First-principles data

Formula & Functional & Remark & Minimum energy thermochemically required for the reaction at 0 K [eV] \\
\hline
gas-phase dissociative electron attachment e⁻ + Nb(tBu)F4 → Nb(tBu)F3⁻ + F & ωB97M-V//ωB97X-D3(BJ) & not checked against measurements; a ground state's spin is unsure & 4.30 \\